DFT results

With GGA-PBEsol, we obtain for Na3Li3CdBr8 in C2/m a calculated density of 3.778 g/cc, a mean nearest-neighbour (NN) spacing of 2.797 Å, a lattice constant a of 11.39 Å, a length of lattice vector b of 11.40 Å, a unit-cell edge length c of 7.976 Å and a β (conventional cell) of 134.4 degrees.
With GGA-PBE, we obtain for PbTaSi₂C₂Ge₂ in P2 a calculated density of 6.867 g/cc, a mean nearest-neighbour (NN) spacing of 2.161 Å, a lattice constant a of 4.903 Å, a length of lattice vector b of 5.441 Å, a unit-cell edge length c of 5.732 Å and a β (conventional cell) of 103.9 degrees.
With GGA-PBEsol, we obtain for Fe₆Ni₂AsP₃ in Pm a calculated density of 7.865 g/cc, a mean nearest-neighbour (NN) spacing of 2.197 Å, a lattice constant a of 5.616 Å, a length of lattice vector b of 3.533 Å, a unit-cell edge length c of 6.602 Å and a β (conventional cell) of 90.17 degrees.
Calculations on CdZn2TeSe2 in P3m1 with GGA-PBE yield a calculated density of 5.295 g/cc, a mean nearest-neighbour (NN) spacing of 2.565 Å, a lattice constant a of 4.273 Å, a unit-cell edge length c of 10.49 Å, an avg. distance from Se to its 4 NNs of 2.606 Å and an avg. distance from Te to its 4 NNs of 2.647 Å.
With GGA-PBEsol, we obtain for Ru₂CoRh₃ in P3m1 a calculated density of 12.13 g/cc, a mean nearest-neighbour (NN) spacing of 2.594 Å, a lattice constant a of 2.647 Å, a unit-cell edge length c of 12.86 Å, an avg. distance from Co to its 12 NNs of 2.602 Å and an avg. distance from Rh to its 12 NNs of 2.656 Å.
With GGA-PBEsol, we obtain for ordered Cd₀.₄Zn₀.₆O in Imm2 a calculated density of 6.211 g/cc, a mean nearest-neighbour (NN) spacing of 2.011 Å, a lattice constant a of 3.336 Å, a length of lattice vector b of 17.19 Å, a unit-cell edge length c of 4.673 Å and an avg. distance from Cd to its 4 NNs of 2.188 Å.
Calculations on Mg₃La₃Tl₂Ga in P-6 with GGA-PBE yield a calculated density of 6.416 g/cc, a mean nearest-neighbour (NN) spacing of 3.083 Å, a lattice constant a of 7.771 Å, a unit-cell edge length c of 4.792 Å, an avg. distance from Tl to its 9 NNs of 3.206 Å and an avg. distance from Ga to its 9 NNs of 3.173 Å.
Calculations on KAgIn₂Se₄ in I-4 with GGA-PBE yield a calculated density of 4.468 g/cc, a mean nearest-neighbour (NN) spacing of 2.708 Å, a lattice constant a of 6.814 Å, a unit-cell edge length c of 11.09 Å, an avg. distance from Ag to its 4 NNs of 2.760 Å and an avg. distance from K to its 4 NNs of 3.145 Å.
Calculations on W2NbMoGe2Si6 in Pm with GGA-PBEsol yield a calculated density of 8.595 g/cc, a mean nearest-neighbour (NN) spacing of 2.619 Å, a lattice constant a of 6.490 Å, a length of lattice vector b of 3.236 Å, a unit-cell edge length c of 8.006 Å and a β (conventional cell) of 90.01 degrees.
With GGA-PBEsol, we obtain for CoNi₅Cu₂ in Pm a calculated density of 9.403 g/cc, a mean nearest-neighbour (NN) spacing of 2.434 Å, a lattice constant a of 4.268 Å, a length of lattice vector b of 2.455 Å, a unit-cell edge length c of 8.198 Å and a β (conventional cell) of 99.77 degrees.
With PBE+D3(BJ), we obtain for Hf₂ZrSSe₅ in Cm a calculated density of 6.751 g/cc, a mean nearest-neighbour (NN) spacing of 2.626 Å, a lattice constant a of 13.66 Å, a length of lattice vector b of 3.709 Å, a unit-cell edge length c of 8.804 Å and a β (conventional cell) of 105.3 degrees.
With GGA-PBEsol, we obtain for CuAu-ordered Al₀.₅In₀.₅As in P-4m2 a calculated density of 4.769 g/cc, a mean nearest-neighbour (NN) spacing of 2.512 Å, an avg. distance from In to its 4 NNs of 2.617 Å and an avg. distance from Al to its 4 NNs of 2.477 Å.